First-principles data

* (ClF2)(AsF6) (space group C2/c): r2SCAN+rVV10 shifted to the HSE06 gap refractive index at 589 nm (at 51° from a) 1.40, refractive index at 589 nm (along b) 1.54, refractive index at 589 nm (at 28° from c) 1.60
* tetragonal Ni2BiS (space group I-42d, tetragonal): r²SCAN mean Bader basin volume (Ni) 13.6 Å³, mean Bader basin volume (Bi) 26.9 Å³, mean Bader basin volume (S) 17.9 Å³
* triclinic CuRe2(NH3)4O8 (space group P-1, triclinic): r2SCAN+rVV10 shifted to the HSE06 gap onset of direct absorption at 1 per μm 4.02 eV, calculated onset above band gap 0.15 eV, onset of direct absorption at 10 per μm 4.72 eV, direct absorption at 589 nm 0.00 per μm, efficiency of an ideal solar cell 0.5 μm thick by direct absorption 0.0 %
* hexagonal Hf5Zr (space group P-62m, hexagonal): r²SCAN states at Fermi level with spin-orbit coupling 0.66 per eV per atom, cohesive energy with spin-orbit coupling 5.95 eV/atom